DFT results

When Eu2AgCuAs2 in P-6m2, No. 187 (lattice parameters set to Eu2AgCuP2 values) is calculated with GGA-PBEsol, the largest spin moment on one atom is 6.549 μB.

We ran GGA-PBEsol on In4AlSb5 in Imm2, No. 44 (P = 0.5 GPa) and found that its volume is 33.1 Å³ per atom.

We ran PET-OMat-S (machine-learned potential) on CdZnSeTe in P3m1, No. 156 (biaxial ε∥ = +0.5%, (0001) plane) (remark: without LO-TO splitting) and found that its highest zone-center phonon frequency is 171 cm⁻¹.

When orthorhombic BTO (biaxial ε∥ = +1%, (001) plane) is calculated with GGA-PBEsol, the calculated band gap is 2.10 eV. In the lab, BaTiO3 (P4mm) shows a band gap of 3.2 eV (undoped).

When γ-copper iodide is calculated with PBE+D3(BJ), the calculated smallest direct gap is 1.220 eV. Measurements on CuI (F-43m) find a band gap of 3.0 eV (approximate).

We ran GGA-PBEsol on GdAg3B in Pm-3m and found that its volume is 17.6 Å³ per atom.

When FeS (ferrous sulfide) in P4/nmm, No. 129 (biaxial ε∥ = -0.8%, (001) plane) is calculated with LDA (remark: without LO-TO splitting), the highest zone-center phonon frequency is 439 cm⁻¹.

When umangite (Cu3Se2) (biaxial ε∥ = +2.25%, (001) plane) is calculated with GGA-PBEsol, the lattice constant a is 6.376 Å, the lattice constant c is 4.217 Å, the density is 6.754 g/cm³, the mean distance to the nearest neighbour is 2.420 Å, the shortest distance from Se to its first shell of neighbours is 2.393 Å and the longest distance from Se to its first shell of neighbours is 2.527 Å. As measured, unstrained Cu3Se2 (umangite, P-421m) has a density of 6.604 g/cm³ (X-ray density). As measured, unstrained Cu3Se2 (umangite, tetragonal, P-421m) has a = 6.402, c = 4.276 Å.

When CoAgAl in F-43m, No. 216 is calculated with LAK (remark: not the ground state; doubtful: it includes the strain energy of another functional's geometry), the formation energy is 0.64 eV per atom.

When Hf3Ni2Si3 in Cmcm, No. 63 is calculated with revTPSS, the density of states within about 0.4 eV of the Fermi level is 0.497 states/eV per atom.

We ran HSE on SnSi3 in Pm, No. 6 and found that its calculated smallest direct gap is 0.732 eV.

We ran GFN1-xTB (tight binding) on Si7C in P-43m, No. 215 (biaxial ε∥ = -1.5%, (001) plane) and found that its density of states within about 0.2 eV of the Fermi level is 0.196 states/eV per atom, its energy relative to the unstrained cell is 4.230 meV/atom and its mean in-plane stress, positive in tension is -2.377 GPa.